DFT results

Q: What does vdW-DF2 give for KAgO2 (Cmcm, #63) (remark: doubtful: it relaxed to a cell whose proportions differ from the given one's by over 8%)?
A: The structural energy difference relative to the Pmmm form is 12.25 meV/atom.